Computed values

## tetragonal Ge4Pb (I-4m2), +2.4% biaxial strain in the (001) plane
SevenNet-l3i5 (machine-learned potential) results
volume: 27.9 Å³ per atom

## HfMoN2 (P-6m2)
GGA-PBE results
volume: 10.9 Å³ per atom

## rhombohedral AgFeOSe (R3m)
GGA-PBE results
volume: 15.2 Å³ per atom

## monoclinic CGeSe4 (Cc)
PET-OMAD-S (machine-learned potential) results
volume: 25.1 Å³ per atom

## SiGe (R-3m), -0.75% biaxial strain in the (0001) plane
Tersoff (force field) results
volume: 21.0 Å³ per atom

## HfTi3N4 (Pm-3m)
SevenNet-l3i5 (machine-learned potential) results
volume: 10.2 Å³ per atom

## tetragonal AlLa2O6Ru (P4/mmm), at 5 GPa
SevenNet-0 (machine-learned potential) results
volume: 11.6 Å³ per atom

## tetragonal Te5Tl2 (I4/m)
PET-OMAD-S (machine-learned potential) results
volume: 33.9 Å³ per atom